Calculated properties

HSE06 run on tetragonal Hf-In compound HfIn2 (P4/mmm, #123), Hg atom occupying an In lattice site (Hg_In), 1 in 16 finished: DOS within ~0.4 eV of E_F = 0.575 states/eV per atom
r²SCAN run on PdNb2S2Se4 (C2/m) finished: DOS within ~0.2 eV of E_F = 0.156 states/eV per atom
LDA run on monoclinic Hf1 Pt1 S3 Se1 (Pm, #6), isolated sheet, 1 layer finished: E_form = -0.97 eV/atom
r²SCAN run on orthorhombic Sc-Au-Ga compound ScAuGa (Pnma, #62) finished: DOS within ~0.4 eV of E_F = 0.449 states/eV per atom
N12 run on monoclinic La-Ir-Pd compound La2IrPd(010) slab (P21/m, #11), 6.5 Å film finished: calculated energy gap = 0.00 eV
PBEsol run on tetragonal Hf-Mo-Pd compound Hf4MoPd (P4/mmm, #123) finished: DOS within ~0.2 eV of E_F = 1.199 states/eV per atom
rSCAN run on GaAl2AsSb2 (Cm), (010) surface, 6.4 Å film finished: ionization energy = 5.22 eV
MGGAC run on cubic Lu-Ni-Cd compound LuNi4Cd (F-43m, #216) finished: DOS within ~0.4 eV of E_F = 0.739 states/eV per atom
r²SCAN run on tetragonal As1 In4 N2 P1 (P-42m, #111), neutral As monovacancy (V_As), 32-atom cell finished: average outward displacement of the defect's nearest neighbors = -0.322 Å, maximum change in position of a host atom = 0.473 Å
HSE06 run on orthorhombic Ti-Ta-Zn compound Ti2Ta2Zn(010) slab (Fmmm, #69), 4.3 Å film finished: calculated energy gap = 0.00 eV
HSE06 run on tetragonal C1 Hf2 N1 (I41/amd, #141) (remark: doubtful: it includes the strain energy of another functional's geometry) finished: E_form = -1.50 eV/atom
PET-MAD-S 1.6 (machine-learned potential) run on tetragonal Fr1 Na2 S4 Sb1 (I-42m, #121) finished: C44 = 6.20 GPa, ν_VRH = 0.331, polycrystalline longitudinal sound velocity = 3.149 km s⁻¹, speed of sound (shear waves, polycrystal) = 1.582 km s⁻¹, Debye temperature derived from elastic moduli = 167.9 K
r²SCAN run on orthorhombic Ta-Ti-Co-Ru compound TaTiCo5Ru (Pmm2, #25) finished: atomic volume = 12.0 Å^3/atom
HSE06 run on rhombohedral As1 Cd1 Sb1 Sn1(11-20) slab (R3m, #160), 4.4 Å film finished: calculated energy gap = 1.44 eV
r²SCAN run on tetragonal V-Sn compound VSn(001) slab (I4/mmm, #139), 7.4 Å film finished: γ_surf = 0.68 J m⁻²
HSE06 run on orthorhombic barium strontium titanium oxide (BaSr5Ti4O14) (Cmmm, #65) finished: avg. distance from Ba to its 9 NNs = 2.790 Å
HSE06 run on InGa7P7As (Cm) finished: cell length a = 7.838 Å, b = 15.69 Å, c = 5.544 Å
PBEsol run on RbTlAu2I4 (I222), (010) surface, 4.3 Å film finished: γ_surf = 0.11 J m⁻²
LDA run on BaAl2Te4 (P4/nbm), (100) surface, 16.9 Å film finished: E_vac − E_CBM = 3.96 eV
HSE06 run on rhombohedral magnesium lead tin sulfide (MgPb3SnS5) (R3m, #160), (11-20) surface plane, 8.1 Å film (remark: doubtful: the cells may differ in a second way, such as a distortion that only some of them made, so their differences needn't come from the stated change) finished: calculated E_g^dir = 2.149 eV
r²SCAN run on trigonal Mg-Pd-Al compound Mg3Pd4Al2(10-10) slab (P-3m1, #164), 11.3 Å film finished: ⟨d_NN⟩ = 2.588 Å, film thickness measured between the outermost atomic centers = 10.24 Å, shortest nearest-neighbor distance = 2.451 Å
HSE06+BSE run on tetragonal yttrium niobate (I41/amd, #141) finished: lowest direct exciton binding energy = 0.795 eV, optical gap (lowest bright exciton) = 5.176 eV, n(589 nm) with excitonic effects = 2.045
HSE06 run on hexagonal potassium zinc phosphide (KZnP) (P63/mmc, #194), (11-20) surface plane, 6.1 Å film finished: calculated energy gap = 1.78 eV
HISS run on orthorhombic La-Cu compound La3Cu (Imm2, #44) finished: calculated energy gap = 0.00 eV
vdW-DF-cx run on CdZn5S3Se3 (Cm), neutral S-on-Se antisite (site 3 of 3), 36-atom cell, from the pure elements (remark: doubtful: it includes the strain energy of another functional's geometry) finished: ΔE_f = -0.43 eV
HISS run on Cs2ThI6 (P-3m1), (0001) surface, 20.5 Å film finished: calculated energy gap = 4.41 eV
r²SCAN run on tetragonal yttrium lutetium phosphide (Y4LuP5) (I4/m, #87) finished: E_form = -1.87 eV/atom
HSE06 run on trigonal iron nickel arsenide (FeNiAs) (P31m, #157) (remark: not the ground state) finished: DOS within ~0.4 eV of E_F = 0.245 states/eV per atom, spin polarization near E_F = 21.38 %, max. atomic spin moment m_s = 3.269 Bohr magnetons
HSE06 run on rhombohedral Ba3 Ge2 O9 Si1 (R-3m, #166) finished: atomic volume = 12.7 Å^3/atom
HSE06 run on hexagonal lanthanum palladium nickel antimonide (La2PdNiSb2) (P-6m2, #187), (11-20) surface plane, 4.5 Å film finished: calculated energy gap = 0.94 eV
HSE06 run on tetragonal V-Ni compound V8Ni(100) slab (I4/mmm, #139), 4.3 Å film (remark: doubtful: the cells may be in different spin or electronic states, so their differences needn't come from the stated change) finished: work function = 3.74 eV
HSE06 run on monoclinic barium gallium telluride (Ba2GaTe4) (P21/m, #11), neutral H interstitial (H_i), 28-atom cell (remark: doubtful) finished: DOS within ~0.4 eV of E_F = 0.098 states/eV per atom